DFT results

* Sr<sub>3</sub>Al<sub>3</sub>Ge<sub>2</sub>TaO<sub>14</sub> (P321): HSE06 energy of formation -2.84 eV/atom
* MoWY<sub>2</sub>Si<sub>2</sub>C (Cm): SOGGA (remark: doubtful: it includes the strain energy of another functional's geometry) energy of formation -0.62 eV/atom
* NbSi5CGe5 (P3m1): vdW-DF3-opt1 (remark: doubtful: it includes the strain energy of another functional's geometry) energy of formation 0.35 eV/atom
* Al<sub>3</sub>PtY<sub>4</sub> (Pmm2): TM (remark: doubtful: it includes the strain energy of another functional's geometry) energy of formation -0.60 eV/atom
* Cs2AuP (Cmcm): HSE06 energy of formation -0.48 eV/atom
* PbNiCl<sub>6</sub> (R-3): HSE06 energy of formation -0.64 eV/atom
* ordered Mo<sub>0.5</sub>W<sub>0.5</sub>Si<sub>2</sub> (P4/nmm): MACE-MPA-0 (machine-learned potential) energy of formation -0.44 eV/atom
* PbCdSe2 (P4/mmm): MS-B86bl energy of formation -0.40 eV/atom